## polar orthorhombic (Pca21) Hf0.5Zr0.5O2 with Na on 6.25% of the cation sites and compensating vacancies on 4.69% of the O sites, stress-free, one quasi-random Hf15Zr15Na2O61 cell
r2SCAN+rVV10 results
mean Born effective charge of Na: 1.12 e
mean Born effective charge of Hf: 5.12 e
mean Born effective charge of Zr: 5.27 e
mean Born effective charge of O: -2.59 e